First-principles data

According to r2SCAN, the Zn-In-Ga compound ZnIn5Ga4 (C2/m) has an imaginary part of the dielectric constant due to interband transitions at 3 eV of 4.9 and an imaginary part of the dielectric constant due to interband transitions at 5 eV of 1.1. According to r2SCAN, TaCuGa (I4/mmm) has an imaginary part of the dielectric constant due to interband transitions at 0.5 eV of 50, an imaginary part of the dielectric constant due to interband transitions at 0.75 eV of 35, an imaginary part of the dielectric constant due to interband transitions at 1 eV of 23, an imaginary part of the dielectric constant due to interband transitions at 1.25 eV of 20, an imaginary part of the dielectric constant due to interband transitions at 1.5 eV of 19 and an imaginary part of the dielectric constant due to interband transitions at 2 eV of 18.